MACE-MPA-0 (machine-learned potential) run on PbSn4O9 (C2) finished: E_f = -1.61 eV atom⁻¹
r2SCAN+rVV10 run on NaAgF2 (P63/mmc) finished: E_f = -2.10 eV atom⁻¹
DFT (PBEsol) run on Au2Cu2TiS4 (I-42m, #121) finished: E_f = -0.47 eV atom⁻¹
r2SCAN+rVV10 run on ZrTiPbO2 (Cmcm, #63) finished: E_f = -2.20 eV atom⁻¹
DFT (PBEsol) run on ordered Hf1.5Zr0.5ZnN (Cm, #8) finished: E_f = -1.05 eV atom⁻¹
r2SCAN meta-GGA run on Ac4N2S3 (C2/m, #12) finished: E_f = -2.11 eV atom⁻¹
vdW-DF-cx run on VMg3Se4 (P-43m, #215) finished: E_f = -0.80 eV atom⁻¹
HSE06+D3(BJ) run on ZrTiSnTe6 (P3m1, #156) finished: E_f = -0.65 eV atom⁻¹
SevenNet-l3i5 (machine-learned potential) run on CaSc2Au3 (P4/mmm) finished: E_f = -0.83 eV atom⁻¹
DFT-LDA run on Cs3K3BrCl2I3 (Cm, #8) finished: E_f = -2.19 eV atom⁻¹
r2SCAN-L run on TiNiCu (I4mm, #107) finished: E_f = -0.30 eV atom⁻¹
r2SCAN meta-GGA run on Sc3HfZr2Ru6 (Immm) finished: E_f = -0.74 eV atom⁻¹